amorphous SiO2 of low density, reaction Si-O + H2 → Si-H + H-O of one molecule with one Si-O bond, at one 1.63 Å bond picked for a low transition state, with the attacked Si bonded to 4 O, and the leaving O to 2 Si at an angle of 125° to the bond
functional: r2SCAN on r2SCAN+rVV10 geometries
remark: barely checked against measurements; the glass is a bond-switching model; probably about 0.2 eV too low, to judge by coupled cluster on molecules
ΔE‡ (relative to the separated gas molecule and glass): 2.06 eV
activation energy Ea from the lowest-energy pre-reaction state at the bond: 2.09 eV

otherwise clean Si(001)-(2×1) surface, band of the scissor of SiH2 bonded to two Ge (one mode per cell) at the reacting site before the step SiH2* → SiH* + H* (bridging neighbouring atoms of two dimers in one row (Ge and Ge)), slab model with a cell area of 2.4 nm²
functional: rev-vdW-DF2
remark: not checked against measurements
infrared intensity per cell for polarization perpendicular to the surface: 48 km/mol

B1 lead sulfide, Ge on the S site, using elemental reference phases for the atomic chemical potentials
functional: HSE06 hybrid DFT
remark: a lower state may be missing; not checked against measurements
midgap formation energy: 2.85 eV
favored charge state for the Fermi level at the gap center: -2 e
defect formation energy of the -1 charge state for EF at the valence band edge: 3.49 eV
defect formation energy of the -2 charge state for EF at the valence band edge: 3.65 eV

gas-phase dissociation TeMe(OSiMe3) → TeMe + OSiMe3
functional: r2SCAN-D4//ωB97X-D3(BJ)
remark: not checked against measurements
dissociation energy at 0 K: 2.58 eV